Compound & Symmetry & Case & Theory & Remark & Principal ²⁹Si hyperfine value (smallest in size) [MHz] & Principal ²⁹Si hyperfine value (middle in size) [MHz] & Principal ²⁹Si hyperfine value (largest in size) [MHz] \\
\hline
diamond cubic Si & Fd-3m & Zn on Si's site next to Zn on Si's site, charge -1, spin 1/2, about C2h symmetry, nucleus: Si with 4 Si at 2.34 to 2.36 Å, 2.34 Å from the atom with the most spin, mean of 4 alike & HSE06 & probably depends on the cell's size; the isotropic part lacks core polarization & -3.28 & 3.81 & 4.17 \\